Computed values

* Al2 Hf1 N4 Zn1 in Pm: r²SCAN mean distance d_avg of the 4 nearest atoms from the Hf site 2.031 angstrom